Computed values

- Ti4Fe8SnC3 (No. 221): DFT (LDA) (remark: doubtful: the cell and its end members may not have kept one structure) energy of mixing ΔE_mix (reference states: TiFe2Sn and TiFe2C, both in space group Fm-3m) 140.0 meV per atom